{"compound": "sodium vanadium oxide Na3VO4", "space_group": "R3c, no. 161", "system": "ion: Na, by: vacancy", "method": "the learned potential PET-MAD (on structures that it relaxed and DFT didn't)", "MLIP energy barrier for sodium migration via the vacancy mechanism [eV]": 0.09, "activation energy for sodium migration in all three dimensions by the vacancy mechanism, from a machine-learned interatomic potential [eV]": 0.50}